Calculated properties

At the r²SCAN level, Ga$_{2}$Al$_{2}$As$_{3}$Bi [R3m] shows a theoretical density of 5.220 g cm⁻³, an average nearest-neighbor distance of 2.488 angstrom, a unit cell dimension a of 4.125 angstrom, a lattice parameter c of 40.63 angstrom and a mean distance between the bismuth site and the 4 closest atoms of 2.657 angstrom.

At the r²SCAN level, La2BiO2 [I4/mmm] (+1.6% biaxial strain in the (001) plane, other dimensions held) shows an average nearest-neighbor distance of 2.665 angstrom, a shortest La–neighbor distance in the first coordination shell of 2.390 angstrom and a maximum first-shell La–neighbour separation r$_{max}$ of 2.390 angstrom.

According to LDA, Ag2Ga2SeSTe2 [C2] has an alloy formation enthalpy from the I212121 parent compounds AgGaSeTe and AgGaSTe of -1.387 meV per atom.

According to r²SCAN, SnZrI$_{6}$ [R$\bar{3}$] (remark: without LO-TO splitting) has a highest optical phonon frequency at Γ of 159 cm-1.

At the r²SCAN level, ZrCuSiAs-type LaZnAsO [P4/nmm] shows a formation energy per atom of -2.09 eV/atom.

According to HSE06, Cu$_{2}$CdSiS$_{4}$ [Pc] (remark: without LO-TO splitting) has a highest optical phonon frequency at Γ of 527 cm-1.

At the MACE-MPA-0 (machine-learned potential) level, AlSc$_{2}$In [Pmmm] shows a formation energy per atom of -0.42 eV/atom.

According to HSE06, Sc$_{2}$AuIn [P4/mmm] (remark: doubtful) has a mean Fermi speed of 6.132 10⁵ m/s.